Calculated properties

Crystal & Space group & System & Functional & Result \\
\hline
AuY4PSe2 & P2/m & - & r2SCAN & intensity reflection coefficient at 450 nm 29 %; intensity reflection coefficient at 550 nm 26 %; intensity reflection coefficient at 633 nm 26 %; intensity reflection coefficient at 650 nm 28 % \\
Ga3InNi4Y2 & P-4m2 & - & r2SCAN & shortest Ni–Ga bond length 2.33 Å; shortest Ni–In bond length 2.53 Å; shortest Y–Ni bond length 3.10 Å \\
Al4Fe2Sc & I4/mmm & - & r2SCAN & imaginary part of the dielectric constant due to interband transitions at 3 eV 16; imaginary part of the dielectric constant due to interband transitions at 5 eV 13 \\
In4PtPd3 & R3 & - & r2SCAN & intensity reflection coefficient at 450 nm 52 %; intensity reflection coefficient at 550 nm 59 %; intensity reflection coefficient at 633 nm 62 %; intensity reflection coefficient at 650 nm 62 % \\
W3Nb4Ta & Pmna & - & r2SCAN & imaginary part of the dielectric constant due to interband transitions at 3 eV 20; imaginary part of the dielectric constant due to interband transitions at 5 eV 23 \\
ThB2C & R-3m & - & r2SCAN & bulk modulus 185 GPa \\
NpPb3Na2Se6 & C2/m & neptunium-237 Mössbauer spectra & r2SCAN+rVV10 & δ(Np) relative to NpAl2 0.00 mm/s \\
tetragonal ThAs2 & - & - & r2SCAN & formation energy per atom -1.21 eV atom⁻¹ \\
Zn23Zr6As & Fm-3m & - & r2SCAN & rigidity modulus 56.8 GPa; Young's modulus 146 GPa; Poisson's coefficient ν 0.29; density 7.62 g/cm3; bulk modulus (K) 115 GPa; Ranganathan–Ostoja-Starzewski anisotropy index 0.56 \\
Pt3Pd2Sr & P6/mmm & - & r2SCAN & imaginary part of the dielectric constant due to interband transitions at 0.5 eV 86; imaginary part of the dielectric constant due to interband transitions at 0.75 eV 32; imaginary part of the dielectric constant due to interband transitions at 1 eV 42; imaginary part of the dielectric constant due to interband transitions at 1.25 eV 37; imaginary part of the dielectric constant due to interband transitions at 1.5 eV 27; imaginary part of the dielectric constant due to interband transitions at 2 eV 21 \\
SnCo4Sb12 & Im-3 & - & r2SCAN & ε1 at 633 nm 18; imaginary part of the dielectric function at 633 nm 36 \\
OsSbTe & P21/c & - & HSE06 & calculated Eg (direct) 1.77 eV; bandgap calculated with spin–orbit coupling (SOC) 1.37 eV; calculated lowest direct energy gap with spin–orbit effects 1.61 eV \\
RhZr6Sb2 & P-62m & - & r2SCAN & mean Bader basin volume V_Bader of Zr 17.9 Å^3; mean Bader basin volume V_Bader of Rh 26.7 Å^3; mean Bader basin volume V_Bader of Sb 30.8 Å^3 \\
Pd2LaSrSb2 & P6_3/mmc & - & r2SCAN+rVV10 & Bader partial charge averaged over Sr sites 1.44 e; Bader partial charge averaged over La sites 1.63 e; Bader partial charge averaged over Pd sites -0.82 e; Bader partial charge averaged over Sb sites -0.71 e \\
MnAgNaI4 & I-4 & - & r2SCAN+U+rVV10 & mean Bader basin volume V_Bader of Na 11.2 Å^3; mean Bader basin volume V_Bader of Ag 26.1 Å^3; mean Bader basin volume V_Bader of Mn 16.5 Å^3; mean Bader basin volume V_Bader of I 53.2 Å^3 \\
MoNb6Ta & Cmmm & - & r2SCAN & volume-specific absorption cross-section σ_abs/V of a small sphere in H₂O (400–700 nm) 12 μm²/μm³; volume-specific absorption cross-section σ_abs/V of a small sphere in H₂O (700–1350 nm) 4.6 μm²/μm³ \\